Simulation summary

| Formula | Symmetry | Case | Method | Cell volume per atom [Å^3/atom] |
|---|---|---|---|---|
| tetragonal silver mercury gallium telluride (AgHg$_{2}$GaTe$_{4}$) | #121 | -0.75% (001) biaxial strain | mBEEF | 32 |